Simulation summary

Calculations on BeZnCd2SeTe3 [Amm2] with GGA-PBEsol (remark: doubtful) yield a relative permittivity εr (electronic contribution, averaged over directions) of 8.445 and an orientationally averaged refractive index in the long-wavelength limit of 2.906.